Simulation summary

| compound | space group | case | method | remark | result |
|---|---|---|---|---|---|
| hexagonal MgTa<sub>3</sub>B<sub>8</sub> (magnesium tantalum boride) | P6/mmm | - | OFR2 | - | electronic DOS in a window of about ±0.4 eV centered on the Fermi energy 0.236 states/eV per atom |
| Mg4PdAl | I422 | (100) surface, 10.1 Å film | r2SCAN+rVV10 | doubtful | electronic DOS in a window of about ±0.2 eV centered on the Fermi energy 0.425 states/eV per atom |
| Y5SnS4 | I4/m | (100) surface, 13.3 Å film | HSE12s | doubtful: it includes the strain energy of another functional's geometry | surface energy σ 0.81 J m⁻² |
| SnGe6Si9 | Pm | Pb substituting for Si (site 1 of 9), 1 in 18 | DFT-LDA | - | substitution energy E<sub>sub</sub> 0.82 eV |
| triclinic La<sub>4</sub>InCl<sub>5</sub> (lanthanum indium chloride) | P-1 | neutral Cl self-interstitial, pure-element reservoirs, 30-atom supercell | r2SCAN+SOC | doubtful: it includes the strain energy of another functional's geometry | formation enthalpy -3.43 eV |
| tetragonal CaLa<sub>3</sub>In<sub>12</sub> intermetallic | P4/mmm | neutral In self-interstitial, simulation box of 32 atoms | SOGGA | - | electronic DOS in a window of about ±0.4 eV centered on the Fermi energy 0.491 states/eV per atom |
| orthorhombic Zn<sub>6</sub>Sc<sub>4</sub>SiGe | Fmm2 | - | HSE06 hybrid DFT | - | calculated bandgap 0.00 eV |
| tetragonal Rh<sub>4</sub>Pt intermetallic | I4/m | - | HSE06 hybrid DFT | - | calculated bandgap 0.00 eV |
| orthorhombic Sr<sub>2</sub>In<sub>3</sub> intermetallic | Fdd2 | - | PET-OMAD-S (machine-learned potential) | - | volume 30.8 Å3/atom |
| monoclinic InSb<sub>3</sub>Se<sub>6</sub> | P2<sub>1</sub>/m | (010) surface, t<sub>film</sub> = 4.1 Å | HSE06 hybrid DFT | - | CBM depth below vacuum 3.62 eV |
| trigonal Rb<sub>2</sub>MgFeH<sub>6</sub> (rubidium magnesium iron hydride) | P-3m1 | - | SG4 | - | relative permittivity ε<sub>r</sub> (electronic contribution, averaged over directions) 3.527; directionally averaged long-wavelength refractive index 1.878 |
| monoclinic CdZn<sub>7</sub>Te<sub>8</sub> (cadmium zinc telluride) | Cm | Al dopant on a Zn site (site 6 of 7), 1 out of 21 | DFT (PBEsol) | doubtful | substitution energy E<sub>sub</sub> 1.07 eV |
| tetragonal Hf<sub>2</sub>TiO<sub>6</sub> (hafnium titanium oxide) | P4<sub>2</sub>/mnm | - | r2SCAN meta-GGA | - | harmonic mean of the directional hole effective masses 2.146 m₀ |
| monoclinic Y<sub>2</sub>CrMnO<sub>6</sub> (yttrium chromium manganese oxide) | P2<sub>1</sub>/c | neutral Y monovacancy, simulation box of 40 atoms | DFT (PBEsol) | not the ground state | calculated largest gap near E<sub>F</sub> 0.223 eV; calculated energy of the lowest unoccupied state relative to the highest occupied state 0.000 eV |
| tetragonal ZnAg<sub>2</sub>SiO<sub>4</sub> | I-4 | (100) surface, t<sub>film</sub> = 12.4 Å | MS0 | - | CBM depth below vacuum 5.44 eV |
| orthorhombic MgZrRh intermetallic | Pnma | Cu dopant on a Rh site, 1 out of 8 | r2SCAN+rVV10 | - | substitution energy E<sub>sub</sub> 1.47 eV |
| trigonal AlInAsSb | P3m1 | Sn dopant on an In site (next to 1 As and 3 Sb), 1 out of 8 | r2SCAN+rVV10 | - | calculated largest gap near E<sub>F</sub> 0.300 eV; calculated energy of the lowest unoccupied state relative to the highest occupied state 0.000 eV |
| orthorhombic Ta<sub>4</sub>Ir<sub>4</sub>Al<sub>7</sub>Pb intermetallic | Fmm2 | dopants close together | HSE06 hybrid DFT | doubtful: it includes the strain energy of another functional's geometry | pair interaction energy E<sub>int</sub> (negative values indicate attraction) -0.210 eV |
| Pd2Te | - | (001) film, about 12 Å thick, with Ni for the outermost Pd | DFT (PBEsol) | - | work function Φ 4.40 eV |
| In4SiGeS10 | P1 | - | HSE06 hybrid DFT | - | formation energy from the elements -0.53 eV atom⁻¹ |
| tetragonal AgSn<sub>4</sub>Sb<sub>5</sub> (silver tin antimonide) | I4/mmm | (110) surface, t<sub>film</sub> = 12.0 Å | r2SCAN meta-GGA | - | work function Φ 4.58 eV |
| HgZn2Te3 | I-4m2 | - | HSE12 | - | electron effective mass 0.09 m₀ |
| cubic TiCoNiCu intermetallic | F-43m | Pt dopant on a Ni site, 1 out of 8 | DFT-LDA | doubtful: it includes the strain energy of another functional's geometry | substitution energy E<sub>sub</sub> -0.57 eV |
| tetragonal Ba<sub>2</sub>Pd<sub>3</sub>AgSb<sub>4</sub> (barium palladium silver antimonide) | P-4m2 | neutral B interstitial, pure-element reservoirs, 30-atom supercell | optB88-vdW | doubtful: it includes the strain energy of another functional's geometry | formation enthalpy 2.10 eV |
| tetragonal Mn<sub>2</sub>BaPAs | I4mm | - | DFT (PBEsol) | - | transverse elastic wave velocity in the polycrystal 2.766 km/s; Debye temperature (elastic) 346.2 K |
| InGa6AlSb8 | P1 | neutral Sb vacancy (site 3 of 8), 32-atom cell, from the pure elements | HSE06 hybrid DFT | doubtful: it includes the strain energy of another functional's geometry | formation enthalpy 3.21 eV |
| trigonal TiHf<sub>2</sub>S<sub>2</sub>Se<sub>4</sub> | P-3m1 | neutral Ti monovacancy, simulation box of 36 atoms | r2SCAN meta-GGA | - | electronic DOS in a window of about ±0.4 eV centered on the Fermi energy 0.286 states/eV per atom |
| monoclinic Sc<sub>3</sub>Hf<sub>2</sub>N<sub>4</sub> (scandium hafnium nitride) | C2/m | - | DFT (PBEsol) | - | electronic DOS in a window of about ±0.4 eV centered on the Fermi energy 0.307 states/eV per atom |
| rhombohedral RhPt<sub>4</sub> intermetallic | R-3m | (10-11) surface, t<sub>film</sub> = 9.5 Å | DFT (PBEsol) | - | work function Φ 5.58 eV |
| MgBeSe2 | I-42d | - | DD-RSH-CAM | - | calculated largest gap near E<sub>F</sub> 4.176 eV; calculated energy of the lowest unoccupied state relative to the highest occupied state 4.176 eV |
| trigonal Ga<sub>4</sub>NP<sub>2</sub>Sb | P3m1 | (11-20) surface, t<sub>film</sub> = 9.5 Å | BLYP | - | valence band maximum below the vacuum level 4.26 eV |
| tetragonal TaV<sub>4</sub>Mo<sub>5</sub> intermetallic | P4/mmm | - | DFT-LDA | - | electronic DOS in a window of about ±0.2 eV centered on the Fermi energy 0.772 states/eV per atom |